Simulation summary

Ir₂HgO₆ [P-31m]; BLYP; near-Fermi-level density of states (DOS, window half-width ≈ 0.4 eV): 0.736 states/eV per atom; degree of spin polarisation around EF: 0.70 %; largest on-site spin moment: 0.228 μ_B
IrAgCu₂Al₄ [P3m1], neutral Al_Ag, 32 atoms/cell; r²SCAN; near-Fermi-level density of states (DOS, window half-width ≈ 0.4 eV): 0.229 states/eV per atom
A15 Ta3Au [Pm-3n], Pb substituting for Ta, 1 in 24; r²SCAN (remark: doubtful: the average over energy may be far from the value at the Fermi level itself, and can even change the other way); near-Fermi-level density of states (DOS, window half-width ≈ 0.4 eV): 0.925 states/eV per atom
Sr₄CdInSi₂ [Pmm2]; MS-B86bl; near-Fermi-level density of states (DOS, window half-width ≈ 0.4 eV): 0.559 states/eV per atom
SrAuP [Pmmm]; mTASK; near-Fermi-level density of states (DOS, window half-width ≈ 0.4 eV): 0.161 states/eV per atom
Ti₃Si [Pm-3n], Nb_Ti, site fraction 1/24; MS-PBEl; near-Fermi-level density of states (DOS, window half-width ≈ 0.4 eV): 1.332 states/eV per atom
Nb₂WSe₂Te₄ [P3m1]; rVV10; near-Fermi-level density of states (DOS, window half-width ≈ 0.4 eV): 0.651 states/eV per atom
purple plague (AuAl2) [Fm-3m], Zn substituting for Al, 1 in 16; PBEsol; near-Fermi-level density of states (DOS, window half-width ≈ 0.4 eV): 0.304 states/eV per atom
W₂Si₁₄GeC₁₅ [Cm]; r²SCAN; near-Fermi-level density of states (DOS, window half-width ≈ 0.4 eV): 0.155 states/eV per atom
La₂AuAl₇ [C222]; HSE06; near-Fermi-level density of states (DOS, window half-width ≈ 0.4 eV): 0.271 states/eV per atom
Ca₅Ag₂Cd [Fmmm], Mg_Ag, site fraction 1/8; r²SCAN; near-Fermi-level density of states (DOS, window half-width ≈ 0.4 eV): 0.689 states/eV per atom
HfPtNi₄ [F-43m], Au_Pt, site fraction 1/4; PBEsol+SOC; near-Fermi-level density of states (DOS, window half-width ≈ 0.4 eV): 1.073 states/eV per atom